Si(100)-(2×1):H with one H bonded to each Si of every dimer, band of the C-C stretch of CH bonded to two C (mixed with the bend of CH bonded to two C; 2 modes per cell) at the reacting site after the step Si-H* + Ir(acac)3 → Si-Ir(acac)2* + Hacac, 1.2 nm² cell | r2SCAN+rVV10 (remark: the product may have lower forms) | harmonic vibrational frequency (intensity-weighted average): 1543 cm-1 | harmonic wavenumber after deuteration (H → D): 1504 cm-1
free-standing (100) slab of polar orthorhombic (Pca21) ZrO2 with 6 cation layers, polar axis c, 1×2 cell, bare, doped with 1 Be for Zr and 1 O vacancy per 51 Å² cell, dopants in the second cation layer | one-shot HSE06 on r2SCAN+rVV10 orbitals and geometries (remark: not checked against measurements) | ΔE_sol per Be, B4 BeO → m-ZrO2: 1.332 eV per Be
galena (PbS) [Fm-3m], Bi on S's site, with the pure elements as reservoirs | HSE06 (remark: not checked against measurements) | formation energy with the Fermi level at midgap: 2.37 eV | energetically most favorable charge state, Fermi level halfway between VBM and CBM: -1 e | formation energy E_f of the defect with charge +3 for a Fermi level at the top of the valence band: 2.68 eV | formation energy E_f of the defect with charge -1 for a Fermi level at the top of the valence band: 2.77 eV
wurtzite ZnO [P63mc], Ag on Zn's site next to a vacancy of Zn, net spin 2 μB at charge +1 and 1 μB at charge 0 | HSE06 (remark: the spin is unsure; the carrier changes its orbital on the way; from an extrapolated curve; such barriers missed their lab check, and real ones can be far lower) | ΔEb for e⁻ capture (Marcus), initial charge state +1: 0.98 eV | Eb (Marcus), hole capture, q = 0: 0.08 eV